Calculated properties

We ran HISS on an interstitial O atom close to the interface between SiO₂ and 4H-SiC(112̄0) (within amorphous SiO₂, 0.8 Å off interface 1, attached to 2 Si in charge state q = +1, to 2 Si in charge state q = -2) (remark: one site in one model; its rebonding leaves an atom further out short of a bond; the defect moves or rebonds away from this site; its depth differs with its charge; the same calculation in HSE06 missed its lab check) and found that its thermodynamic charge-state transition energy (0/-1) measured from the valence band top of 4H-SiC is 0.84 eV.